Simulation summary

compound  system  method  remark  nuclear quadrupole coupling constant C_Q of ¹⁷O [MHz]
InGaZnO4 in a low-density amorphous state at 5.24 g/cm³  O atom (bonded to 2 In and 1 Zn at 1.87 to 2.16 Å), sample 7, generated by quenching, no defect introduced  LAK on r2SCAN geometries  such values missed their lab check; a learned potential made the glass  4.12